{"compound": "monoclinic Ti₂CoNiPt₄Al₄", "space_group": "Cm", "method": "HSE", "remark": "doubtful: it includes the strain energy of another functional's geometry", "alloy formation enthalpy from the Amm2 parent compounds TiCoPt₂Al₂ and TiNiPt₂Al₂ [meV per atom]": 0.579}